Simulation summary

formula; space group; case; method; remark; result
Cu; Fm-3m, #225; substitutional Ru-Ti pair (both on Cu sites), 108-site supercell, 4.40 Å apart, on lattice sites 4.37 Å apart, sharing 2 host neighbours; RPBE on rescaled r²SCAN geometries; "the same calculation in r2SCAN missed its lab check on indium's pairs in Cu and Ag; the interaction reaches far, so further shells and periodic images may matter"; binding energy (positive for attraction) 0.098 eV
net reaction Rh(CH2CHCH2)3 (gas) + 17/2 O3 (gas) ⟶ Rh (solid) + 9 CO2 (gas) + 15/2 H2O (gas); -; -; ωB97M-V with measured sublimation enthalpies; this method missed its lab check; 298 K reaction enthalpy -73.39 eV
amorphous SiO2 surface bearing 4.1 OH groups per nm²; -; "reaction O-H* + O-Ni(C5H5)* → (O)2Ni* + CpH (later ligand exchange; following O-H* + NiCp2 → O-Ni(C5H5)* + CpH; the grafted Ni is bonded to one O and one OH of the surface), 1.45 nm² cell"; ωB97M-V//r²SCAN+rVV10; "r2SCAN+rVV10 missed its lab check on barriers; a higher saddle may lie on the way; a lower path may exist; one patch of a glass that a learned potential made"; "Ea 1.38 eV; barrier for the back reaction of the adsorbed products 0.65 eV; overall activation energy, largest rise from any state to a later one, with desorption included 1.94 eV"
reaction Ni(CO)* → Ni* + CO* on Al-terminated Ni2Al3(10-11); -; -; r²SCAN+rVV10//rev-vdW-DF2; the same calculation in rev-vdW-DF2 missed its lab check; reaction barrier measured from the adsorbed reactant 1.10 eV
Ta at the Σ7 (321)[-111] symmetric tilt grain boundary in fcc Ir; -; substituting for Ir, 1.21 solute atoms per nm²; PBEsol with spin–orbit coupling + Landauer transport; "the same calculation in r2SCAN missed its lab check on pure metals' clean boundaries; may not be converged"; "RA_doped − RA_clean 0.037 fΩ m²; resistance-area product 0.780 fΩ m²; mean reflection coefficient for electrons 59.9 %; Landauer conductance divided by cross-sectional area 0.7676 ×10¹⁵ S/m²"
Bi at the symmetric Σ7 [-111] tilt grain boundary on the (321) plane in bcc Mo; -; one solute atom per 0.93 nm²; r2SCAN meta-GGA; this method missed its lab check; energy change on moving the solute from a substitutional site in bulk Mo to the most stable segregation site -1.64 eV
chlorine-terminated m-HfO2(-111) with a Cl surface density of 9.2 nm⁻²; -; reaction Hf(tfac)4* → Hf vacancy + Hf(tfac)4(g) (tfac = trifluoroacetylacetonate) at a top Hf atom (originally bonded to 4 O and 3 Cl), 1.31 nm² cell; RPBE//r²SCAN+rVV10; "not checked against measurements; crowded by its periodic images; includes the strain of a crowded layer; may include a rearrangement of the surface"; E_des(etch product) -0.57 eV
amorphous Ga-Zn-O with Ga:Zn = 1:1; -; O atom (neighbours Ga at 1.85 Å (which has 4 O), Ga at 1.85 Å (4 O), Zn at 2.21 Å (4 O), Zn at 2.36 Å (5 O)), defect-free, quenched sample 4, 1 eV broadening, energy scale calibrated to ZnO's measured peak; r²SCAN with a full core hole; "such values missed their lab check; a learned potential made the glass"; "energy position of peak 5 of 6 in the O K-edge X-ray absorption near-edge structure 540.9 eV; energy position of peak 6 of 6 in the O K-edge X-ray absorption near-edge structure 544.8 eV"
PtAl2; Fm-3m, #225; self-supporting film (orientation (100), thickness 1.08 nm), 7 atomic layers, both faces Al-terminated, 300 K, current along [011]; PBEsol on rescaled r²SCAN geometries; not checked against measurements; "ballistic Landauer conductance per unit width at μ − EF = -0.2 eV 10.3 G₀/nm; ballistic Landauer conductance per unit width at μ − EF = -0.1 eV 10.4 G₀/nm; ballistic Landauer conductance per unit width at μ − EF = +0.1 eV 8.91 G₀/nm; ballistic Landauer conductance per unit width at μ − EF = +0.2 eV 9.64 G₀/nm"
H-terminated Si(100)-(2×1) (one H per dimer atom) after addition of 5.1 HCl per nm²; -; recoil ejection of Cl from the surface, kick along the outward normal to the Cl atom, which has 1 Cl-Si bond to the surface and is outermost, 1.18 nm² cell at 0 K; HSE06 on r²SCAN geometries; the same calculation in r2SCAN missed its lab check on differences between elements' cohesive energies; neutral Cl removal energy at frozen geometry 4.44 eV
ring ligand loss from adsorbed Mo(cyclo[CCHCHCHCHCH]) to give Mo* and cyclo[CCHCHCHCHCH]* on the Si termination of Mo5Si3(110); -; -; r²SCAN+rVV10//rev-vdW-DF2; this method puts whole depositions too far uphill; reaction energy with each species adsorbed separately 1.55 eV
intermediate in the aqueous oxidation of the Si-Ge bond of Si(OH)3-Ge(SiH3)3 (a cluster model of SiGe) by peracetic acid; -; "3 further explicit waters, etchant at 1 mol/L, multistep oxidation; at this point: adduct"; B3LYP-D4/C-PCM; -; Si–Ge(leaving group) distance 2.429 Å
homogeneous gas-phase protolytic reaction between SiCl2(OH)2 and H2O producing SiCl(OH)3 and HCl; -; -; CCSD(T)//ωB97X-D3(BJ); -; heat of reaction ΔH at 298 K -22.7 kJ mol⁻¹
ScAl; Pm-3m, #221; unsupported Ø 1.08 nm nanowire with [100] axial orientation, made, 16 atoms per repeat, as Al8Sc8; PBEsol on rescaled r²SCAN geometries; "functionals differ widely on its moments; its moments gain little, and may vanish with more k-points"; max. site magnetic moment 0.00 μB
rutile SnO2; -; Ag substituting for Sn, charge 0, spin 1/2, about C2h symmetry, nucleus: O with 2 Sn at 2.02 Å and 1 Ag at 2.17 Å, 2.17 Å from the atom with the most spin, mean of 2 alike; HSE06 hybrid DFT; -; "isotropic hyperfine parameter a for ¹⁷O -74.7 MHz; axial component of the ¹⁷O hyperfine tensor, (A∥ − A_iso)/2 -38.4 MHz; CQ(¹⁷O) 7.93 MHz; asymmetry parameter η 0.17; spin density integrated over the atom's Voronoi cell 0.235 electrons; integrated s spin density inside the atomic PAW sphere 0.010 electrons"
NH2NH on Ru(0001) with 1.3 dmpd nm⁻² preadsorbed; -; 1.59 nm² cell, dmpd: 2,4-dimethylpentadienyl; rev-vdW-DF2; -; "minimum adsorbate–surface N–Ru distance 2.11 Å; adsorbate N–H bond length 1.03 Å; N-N bond length of the adsorbed species 1.45 Å"